First-principles data

Co3Se4 in P-3m1 by r2SCAN+rVV10 → exfoliation energy (E_exf) 35.9 meV/Å^2, exfoliation energy excluding the vdW contribution 12.2 meV/Å^2
HgSbAs in R3m by r2SCAN+D4 → exfoliation energy (E_exf) 19.3 meV/Å^2, exfoliation energy excluding the vdW contribution 8.7 meV/Å^2